First-principles data

[DFT-HSE06] BiSbTe3 [P2/m], Ge dopant on a Sb site (Ge_Sb), an ordered alloy: nearest-neighbour Ge–Te distance, charge state -1 = 2.87 Å, Ge dopant offset from the lattice site at q = -1 = 0.03 Å